Q: What does DFT (PBEsol) give for ZrNb3 (Cmmm) (+1.2% biaxial strain in the (001) plane)?
A: The longest distance from Zr to its first shell of neighbours is 3.431 Å and the strain normal to the (001) plane is -1.872 %.